Simulation summary

strontianite (SrCO3) [Pnma], Cl on O's site, site 4c at 0.1 0.25 0.59 | HSE (remark: further charges may be stable) | transition level (1+/1-) above Ev 3.44 eV | transition level (1+/1-) below Ec 3.01 eV
hexagonal SrSnSi3O9 [P-6c2], hydrogen interstitial (H_i) | HSE | transition level (1+/1-) above Ev 4.35 eV | transition level (1+/1-) below Ec 1.38 eV
monoclinic Y2(CN2)3 [C2/m], oxygen replacing nitrogen (O_N), Wyckoff position 4i (0.01, 0, 0.24) | DD-RSH-CAM | transition level (1+/1-) above Ev 3.72 eV | transition level (1+/1-) below Ec 0.81 eV
orthorhombic ZnAlON [Pmc2_1], vacant zinc site (Va_Zn) | DD-RSH-CAM | transition level (4+/3+) above Ev 0.12 eV | transition level (4+/3+) below Ec 4.34 eV | acceptor level (0/1-) above Ev 2.42 eV | acceptor level (0/1-) below Ec 2.04 eV | double acceptor level (1-/2-) above Ev 2.99 eV | double acceptor level (1-/2-) below Ec 1.47 eV
wadeite (K2ZrSi3O9), barium replacing potassium (Ba_K) | r2SCAN with HSE06 band edges (remark: further charges may be stable) | donor level (1+/0) above Ev 5.36 eV | donor level (1+/0) below Ec 1.32 eV
Ca2AgBiS4 [Fmm2], La on Ca's site | DD-RSH-CAM | donor level (1+/0) above Ev 1.42 eV | donor level (1+/0) below Ec 0.00 eV
orthorhombic Ba2BiInS5 [Cmc2_1], tin replacing indium (Sn_In) | HSE (remark: further charges may be stable) | transition level (1+/1-) above Ev 1.70 eV | transition level (1+/1-) below Ec 0.57 eV
cassiterite (SnO2), niobium-indium pair (Nb_Sn–In_Sn) | PBE0 | donor level (1+/0) above Ev 0.62 eV
hexagonal LiBaAs [P-6m2], lithium self-interstitial (Li_i) | r2SCAN+rVV10 with HSE06 band edges (remark: further charges may be stable) | donor level (1+/0) above Ev 0.91 eV | donor level (1+/0) below Ec 0.32 eV
HgCd2Se3 [Cc], interstitial Se | HSE | double donor level (2+/1+) above Ev 0.27 eV | double donor level (2+/1+) below Ec 0.66 eV | donor level (1+/0) above Ev 0.40 eV | donor level (1+/0) below Ec 0.53 eV
HfO2 [Pca21], Ta on Hf's site next to Zr on Hf's site | HSE (remark: some electrons of Ta_Hf–Zr_Hf(-4) may be the host's own) | transition level (3-/4-) above Ev 5.48 eV | transition level (3-/4-) below Ec 0.60 eV
cubic Sc2O3 [Ia-3], Zr on Sc's site next to a vacancy of Sc | r²SCAN (remark: the host may rearrange around Zr_Sc–v_Sc(+2); the host may rearrange around Zr_Sc–v_Sc(+1)) | double donor level (2+/1+) above Ev 0.02 eV